Computed values

Compound, Space group, Case, Theory, Result
SrZn2O3, "Pmn2_1, No. 31", carriers: electrons, "full matrix elements in PBEsol, on HSE06's bands", electron mobility calculated with full electron–phonon matrix elements 130 cm²/(V s)
NaZnP, "P4/nmm, No. 129", -, "full matrix elements in PBEsol, on HSE06's bands", electron mobility calculated with full electron–phonon matrix elements 150 cm²/(V s)
silver tungsten sulfide (Ag2WS4), "I-42m, No. 121", -, "full matrix elements in PBEsol, on HSE06's bands", electron mobility calculated with full electron–phonon matrix elements 150 cm²/(V s)
AlSiP, "R3m, No. 160", -, "full matrix elements in PBEsol, on HSE06's bands", electron mobility calculated with full electron–phonon matrix elements 230 cm²/(V s)
HgCd2SeS2, Cmc21, -, "full matrix elements in PBEsol, on HSE06's bands", electron mobility calculated with full electron–phonon matrix elements 800 cm²/(V s)
ZnAlON, "Pmc2_1, No. 26", -, "full matrix elements in PBEsol, on HSE06's bands", electron mobility calculated with full electron–phonon matrix elements 260 cm²/(V s)
BaZrN2, "P4/nmm, No. 129", -, "full matrix elements in PBEsol, on HSE06's bands", electron mobility calculated with full electron–phonon matrix elements 93 cm²/(V s)
Al2SbAs, "P-4m2, No. 115", -, "full matrix elements in PBEsol, on HSE06's bands", electron mobility calculated with full electron–phonon matrix elements 1600 cm²/(V s)
silver aluminate (AgAlO2), "P6_3/mmc, No. 194", -, "full matrix elements in PBEsol, on HSE06's bands", electron mobility calculated with full electron–phonon matrix elements 120 cm²/(V s)
Al5As3Se3, Cm, carriers: both, "full matrix elements in PBEsol, on HSE06's bands", electron mobility calculated with full electron–phonon matrix elements 250 cm²/(V s); full-matrix-element hole mobility 9 cm²/(V s)
CuGa3P2Se2, "Fmm2, No. 42", carriers: electrons, "full matrix elements in PBEsol, on HSE06's bands", electron mobility calculated with full electron–phonon matrix elements 970 cm²/(V s)
β-indium monoselenide, -, -, "full matrix elements in PBEsol, on HSE06's bands", electron mobility calculated with full electron–phonon matrix elements 1100 cm²/(V s)
antifluorite magnesium silicide, -, -, "full matrix elements in PBEsol, on HSE06's bands", electron mobility calculated with full electron–phonon matrix elements 610 cm²/(V s)
CaBi2O6, "P-31m, No. 162", -, "full matrix elements in PBEsol, on HSE06's bands", electron mobility calculated with full electron–phonon matrix elements 120 cm²/(V s)
TlErS2, "R-3m, No. 166", -, "full matrix elements in PBEsol, on HSE06's bands", electron mobility calculated with full electron–phonon matrix elements 17 cm²/(V s)
Ga2SiTe, "I-42d, No. 122", -, "full matrix elements in PBEsol, on HSE06's bands", electron mobility calculated with full electron–phonon matrix elements 250 cm²/(V s)
rubidium niobate (RbNbO3), "P4mm, No. 99", -, "full matrix elements in PBEsol, on HSE06's bands", electron mobility calculated with full electron–phonon matrix elements 24 cm²/(V s)
BaHfN2, P4/nmm, -, "full matrix elements in PBEsol, on HSE06's bands", electron mobility calculated with full electron–phonon matrix elements 84 cm²/(V s); full-matrix-element hole mobility 39 cm²/(V s)
Al4C2SeS, "I-4, No. 82", -, "full matrix elements in PBEsol, on HSE06's bands", electron mobility calculated with full electron–phonon matrix elements 500 cm²/(V s); full-matrix-element hole mobility 68 cm²/(V s)
Ba2OTe, P4/nmm, -, "full matrix elements in PBEsol, on HSE06's bands", electron mobility calculated with full electron–phonon matrix elements 45 cm²/(V s); full-matrix-element hole mobility 13 cm²/(V s)
YInN2, "Pmma, No. 51", -, "full matrix elements in PBEsol, on HSE06's bands", electron mobility calculated with full electron–phonon matrix elements 390 cm²/(V s)
SrTiN2, "P4/nmm, No. 129", -, "full matrix elements in PBEsol, on HSE06's bands", electron mobility calculated with full electron–phonon matrix elements 190 cm²/(V s); full-matrix-element hole mobility 63 cm²/(V s)
ZnAl2GeN4, Pmn21, carriers: both, "full matrix elements in PBEsol, on HSE06's bands", electron mobility calculated with full electron–phonon matrix elements 770 cm²/(V s); full-matrix-element hole mobility 33 cm²/(V s)
Lu2CdS4 thiospinel, -, -, "full matrix elements in PBEsol, on HSE06's bands", electron mobility calculated with full electron–phonon matrix elements 160 cm²/(V s)
NaSrP, "P-62m, No. 189", -, "full matrix elements in PBEsol, on HSE06's bands", electron mobility calculated with full electron–phonon matrix elements 210 cm²/(V s)
BaSm2PtO5, P4/mbm, -, "full matrix elements in PBEsol, on HSE06's bands", electron mobility calculated with full electron–phonon matrix elements 28 cm²/(V s)
Ag2Cu2TiS4, "I-42m, No. 121", -, "full matrix elements in PBEsol, on HSE06's bands", electron mobility calculated with full electron–phonon matrix elements 49 cm²/(V s)
Sr2La2O5, "Cmce, No. 64", -, "full matrix elements in PBEsol, on HSE06's bands", electron mobility calculated with full electron–phonon matrix elements 16 cm²/(V s)
K2AgP, "Cmcm, No. 63", -, "full matrix elements in PBEsol, on HSE06's bands", electron mobility calculated with full electron–phonon matrix elements 69 cm²/(V s)